F diffusion along the Σ3 (110) twist grain boundary in bcc W | r²SCAN (remark: this method missed its lab check) | fluorine interstitial migration energy in the [1-12] direction 0.73 eV | fluorine interstitial migration energy in the [1-1-1] direction 0.76 eV